Computed values

With r²SCAN, we obtain for trigonal Be3Cd3S5Te (#156) a density of states within about 0.4 eV of the Fermi level of 0.042 states/eV per atom.
Calculations on hexagonal Nb2Zr3MoN6 (#187) with GGA-PBEsol yield a lowest optical phonon at the zone centre (negative if imaginary) of 70.27 cm⁻¹, a resistivity from phonons at 300 K (in the basal plane) of 53.78 μΩ cm, a resistivity from phonons at 300 K (along c) of 70.11 μΩ cm, an electron-phonon coupling constant λ of 0.613 and an electrons' mean free path at 300 K of 4.025 nm.
Calculations on Cd2Mn2SeTe3 (P3m1) (on the lattice of Cd2Zn2SeTe3) with r²SCAN yield a magnetic moment of 1.25 μB/atom.
Calculations on rhombohedral Nb2TiSi2C5 (#160) with r²SCAN yield a volume of 12.5 Å³/atom.
Calculations on monoclinic PtSnS2Se2 (#12) (-1.6% uniaxial strain along [001]) with rVV10 yield a lowest optical phonon at the zone centre (negative if imaginary) of 78.20 cm⁻¹.
Experimentally, unstrained Mn3N2 (I4/mmm) has a = 2.977, c = 12.265 Å (powder, XRD Rietveld refinement). With r²SCAN, we obtain for eta-manganese(II) nitride (#139) (-2.4% uniaxial strain along [001]) a lattice constant a of 2.973 Å, a lattice constant c of 11.77 Å, a density of 6.154 g/cm³, a mean distance to the nearest neighbour of 1.958 Å, a shortest distance from N to its first shell of neighbours of 1.899 Å and a longest distance from N to its first shell of neighbours of 2.103 Å.
Calculations on tetragonal ZnCdSr (#129) with WC yield a density of states within about 0.2 eV of the Fermi level of 0.671 states/eV per atom.
Calculations on LaIrGa3 (I4mm) with r²SCAN (remark: without LO-TO splitting) yield a highest zone-center phonon of 226 cm-1.